[rev-vdW-DF2] bare β-Si3N4(0001), band of the rock of CH2 bonded to C and N (mixed with the rock of CH3 bonded to C; 3 modes per cell) at the reacting site after the step Hf(NEtMe)4 → Hf(NEtMe)3* + NEtMe*, 1.5 nm² cell (remark: such values missed their lab check in r2SCAN+rVV10; the product may have lower forms): intensity-weighted mean harmonic frequency = 765 cm^-1
[harmonic transition-state theory on rev-vdW-DF2] *SiF4 → *SiF3 + *F on NbSi2(10-12) (Si-terminated) (remark: this method missed its lab check on barriers): decadic logarithm of the forward rate coefficient in s⁻¹ at 200 °C = 4.9, decadic logarithm of the forward rate coefficient in s⁻¹ at 300 °C = 6.1, decadic logarithm of the forward rate coefficient in s⁻¹ at 400 °C = 6.9, log10(k_rev/s⁻¹) at 300 °C, per site at unit coverages = 3.8, base-10 logarithm of the reactive sticking coefficient at 300 °C = -7.1
[RPBE//rev-vdW-DF2] dissociation of adsorbed SiF3I into SiF3* and I* on Si-terminated t-WSi2(112) (tetragonal) (remark: not checked against measurements): surface reaction energy ΔE, each adsorbate in its own cell = -1.47 eV
[rev-vdW-DF2] SiF3 adsorbed on the Si/Ti termination of Ti5Si3(0001) (remark: this method missed its lab check; the program warned about an electronic state): formation energy w.r.t. HF(g) + SiH4(g) + H2(g) = -5.49 eV
[optB88-vdW//rev-vdW-DF2] CH3 adsorbed on CH3-covered Rh(111) (initial coverage 6.0 per nm²), 1.01 nm² cell (remark: the same calculation in rev-vdW-DF2 missed its lab check on clean surfaces): ΔE_ads (negative for stable adsorption) = -1.85 eV, shift in adsorption energy vs. the clean surface (positive if weaker) = 0.14 eV
[a collision-limit estimate on PBE0-D3(BJ)] gas-phase reaction GaF3(NH2Me) → GaF3 + MeNH2 (remark: not checked against measurements): log10(k∞,max/s⁻¹) at 200 °C = -0.5, log10(k∞,max/s⁻¹) at 300 °C = 2.6, log10(k∞,max/s⁻¹) at 400 °C = 4.9
[HSE06 on r2SCAN geometries] amorphous oxide with a metal composition of In:Ga:Zn = 4:1:1, Zn atom (bonded to 4 O; 2.71 Å from the defect) at interstitial H (charge +1; as a hydroxyl; nearest metals In at 2.4 Å, In at 2.6 Å, In at 2.7 Å, Zn at 2.7 Å and In at 3.1 Å) (remark: such values missed their lab check; a learned potential made the glass): QCC C_Q for Zn-67 = -15.7 MHz
[PBEsol on HSE06 geometries] Si, substitutional nitrogen impurity complexed with the oxygen interstitial, charge 0, spin 1/2, about C1 symmetry, nucleus: Si with 4 Si at 2.35 to 2.36 Å, 3.73 Å from the atom with the most spin (remark: the isotropic part lacks core polarization): isotropic hyperfine interaction with the ²⁹Si nucleus = -28.2 MHz, ²⁹Si dipolar hyperfine coupling T (A∥ = a_iso + 2T) = -3.67 MHz
[r2SCAN on r2SCAN+rVV10 geometries] hydrogenated amorphous silicon carbonitride (SiCN:H) with 39% H (modelled as Si36N22C28H54), reaction Si-CH3 + HCl → Si-Cl + CH4 of one molecule with one Si-CH3 bond, at one 1.87 Å bond picked for a low transition state and for a low product, with the attacked Si bonded to 2 N and 2 C, and the leaving C to 3 H and 1 Si at angles of 110°, 111° and 113° to the bond (remark: the same calculation in r2SCAN+rVV10 missed its lab check on reaction energies; the glass is a bond-switching model): reaction energy (relative to the gas-phase molecule and pristine glass, by-product in the gas phase, negative if exothermic) = -1.35 eV
[r2SCAN+rVV10] Si(110):H, reaction H* + H* → H2(g) (recombinative desorption) at two top atoms that surface each other across a trough (Si-H and Ge-H), 1.25 nm² cell (remark: this method missed its lab check on barriers): Ea = 2.10 eV, barrier for the back reaction of the adsorbed products = 0.11 eV
[rev-vdW-DF2//r2SCAN+rVV10] bare ruthenium(0001), reaction HfCp(NMe2)3 → C11H22HfN3* + H* (by C-H scission; HfCp(NMe2)3 = (cyclopentadienyl)tris(dimethylamido)hafnium) at a full inhibitor layer of N,N-dimethylaniline (bound by PhNMe2 → C8H10N* + ½ H2; 1.9 per nm²), 1.57 nm² cell (remark: not checked against measurements): energy of the transition state with respect to the separated reactants = 0.77 eV, activation barrier from the adsorbed state = 1.44 eV, increase in TS energy caused by the inhibitor, relative to the uninhibited surface, each at its best site = 3.10 eV
[HSE06 on r2SCAN geometries] amorphous In-Ga-Zn oxide (In:Ga:Zn = 5:1:6), O atom (bonded to 4 Zn at 1.89 to 2.03 Å) (the higher in coupling of 2 such), defect-free, quenched sample 2 (remark: such values missed their lab check; a learned potential made the glass): ¹⁷O NMR quadrupolar coupling parameter C_Q = 2.14 MHz
[rev-vdW-DF2] *BN(CH3)2 → *N(CH3)2 + *B over W(110) (remark: this method missed its lab check): forward activation barrier from the adsorbed reactant = 1.31 eV
[r2SCAN] 2H-MoS2 (P63/mmc), N on S's site next to P on S's site, 2H polytype, at the measured lattice, charge 0, atom: Mo with 1 N at 2.00 Å, 4 S at 2.37 to 2.39 Å and 1 P at 2.42 Å, 2.0 Å from the defect: ground-state Bader charge of Mo = 1.33 e, Bader charge difference Δq of Mo (defective minus pristine crystal) = 0.07 e
[r2SCAN] Σ51 (551)[1-10] symmetric tilt grain boundary in diamond-cubic Ge (remark: from thin grains and few k-points, so it can be tenths of an eV off): highest occupied level minus bulk valence band maximum = -0.05 eV, energy of the lowest empty state relative to the bulk conduction-band edge = -0.30 eV
[r2SCAN] interstitial N2 molecule in amorphous In-Ga-Zn oxide (In:Ga:Zn = 3:1:2), charge 0, as an N2 molecule, with N bonded to no metal, and N bonded to no metal (remark: a learned potential made the glass): nitrogen–nitrogen bond length = 1.093 Å, ω_max of the defect (harmonic, host fixed) = 2413 cm^-1, Bader charge averaged over those N atoms = -0.02 e
[r2SCAN+rVV10] a shorted capacitor of polar (Pca21) Hf0.5Zr0.5O2 (111) between Ru(0001) electrodes, 6 cation planes thick, ordered alloy, hcp Ru strained to fit the film, abrupt single-domain model, polarization counted from cubic fluorite, with 1 O added for each outermost cation at its top interface, polarized toward the top interface (remark: the same calculation in HSE06 missed its lab check): electron SBH at the interface on the tail side of the polarization vector = 1.88 eV, EC − EF at the interface that the polarisation points towards = 2.64 eV, Φp (P pointing away from the interface) = 2.72 eV, Φp (P pointing toward the interface) = 1.96 eV
[rev-vdW-DF2 + harmonic transition-state theory] outward hopping of N atoms at the stepped (211) facet of Ir, 1.4 N atoms/nm², from its most stable site up to 2.15 Å deep to that on the surface: lg(k/s⁻¹) at 200 °C = 11.7, lg(k/s⁻¹) at 300 °C = 12.0, lg(k/s⁻¹) at 400 °C = 12.1
[r2SCAN+rVV10] one Y atom on free-standing graphene with a four-atom hole (one C and its three neighbours) (remark: this method missed its lab check): binding strength at the deepest site, measured from the isolated atom (positive if bound) = 5.93 eV, relative energy of the permeation transition state (reference: isolated atom) = -4.89 eV, energy of the Y atom at its global minimum site, bulk Y as reference = -1.59 eV, transition-state energy for passing through the sheet, relative to bulk Y = -0.55 eV, most favorable site energy, adatom on the perfect sheet as reference = -4.18 eV, transition-state energy for passing through the sheet, relative to an adatom on the pristine sheet = -3.14 eV
[r2SCAN+rVV10] fluorinated (110) surface of rutile TiO2 with 5.2 terminal and 5.2 bridging F atoms per nm², surface O atom (bonded to 3 Ti; 3.1 Å below the surface's top heavy atom; one of 6 alike) (remark: one of several forms of this termination; the surface is metastable, as it has a lower form): smallest bond length d(O–Ti) = 1.90 Å, maximum bond distance r_max(O–Ti) = 2.02 Å
[CCSD(T)//ωB97X-D3(BJ)] gaseous Zn(O2CH), name: (formato)zinc (remark: not checked against measurements): first vertical ionization energy = 8.46 eV, adiabatic ionisation energy = 8.21 eV, EA_vert = 1.51 eV, AEA (anion rearranges) = 1.91 eV, vertical detachment energy of the rearranged negative ion = 2.73 eV
[B2GP-PLYP-D3(BJ)//ωB97X-D3(BJ)] gaseous BMe2(NH2), name: aminodimethylborane: first vertical ionization energy = 10.49 eV
[optB88-vdW//rev-vdW-DF2] the reaction SiHI2* → SiI2* + H* on Si-terminated C49-TiSi2(021) (axes a < c < b) (remark: not checked against measurements; the surface itself rearranges; an adsorbate has partly split): surface reaction energy ΔE, each adsorbate in its own cell = -0.13 eV
[B3LYP-D4/C-PCM] first transition state in the aqueous cleavage of the Si-N bond of Si(NH2)F2-N(SiH3)2 (a cluster model of silicon nitride) by F⁻, 3 further explicit waters, etchant at 1 mol/L, associative path; at this point: Si-F forms: length of the Si–N bond to the leaving group = 1.700 Å, magnitude of the imaginary vibrational frequency = 42 cm^-1, d(Si–F) of the forming bond = 3.180 Å, angle between the forming bond and the leaving-group bond = 79 degrees